DFT results

tetragonal V<sub>3</sub>P (space group I-4), neutral hydrogen interstitial, 32-atom simulation cell by r²SCAN+D3(BJ)-ATM → near-Fermi-level density of states (DOS, window half-width ≈ 0.4 eV) 0.747 states/eV per atom
purple plague (AuAl2) (space group Fm-3m) by DFT-HSE06 → near-Fermi-level density of states (DOS, window half-width ≈ 0.4 eV) 0.253 states/eV per atom